Compound  System  Functional  Remark  net Al atom uptake per ALD cycle at 100 °C [atoms/nm²]  net Ni atom uptake per ALD cycle at 100 °C [atoms/nm²]
Ni₂Al₃ ALD (thermal, substrate: Al-terminated Ni₂Al₃(101̄1), pulse 1: Ni(N,N'-dimethylacetamidinate)2, pulse 2: AlCl₃, pulse 3: H₂)  doses: 10 Pa for 2 s then 100 Pa for 10 s then 100 Pa for 10 s, with 5 s purges, Me-amd: N,N'-dimethylacetamidinate  a mean-field microkinetic model on rev-vdW-DF2 (worse than guessing on published processes)  this model missed its lab check; growth from the precursor alone may be false; the precursor already loosens a ligand as it lands; the model has no sink for the precursor's carbon, so any that stays limits growth; saturation is unsure, as dense layers rebuild the surface; by-products leave only because the model's crowding weakens their binding; unlimited, CVD-like growth from an endless supply of gas, off the film's composition, with solid C favoured; not yet steady  0.00  0.78